Computed values

Within PET-MAD-S 1.6 (machine-learned potential), rhombohedral V$_3$Ru$_3$Ga$_2$ (R3m, #160) is found to have a heat of formation of -0.4 eV per atom.
orthorhombic Cu$_3$Ta$_{13}$ (Amm2, #38) (in the Cu$_3$Mo$_{13}$ lattice) was studied in HSE, where its calculated energy band gap equals 0.0 eV.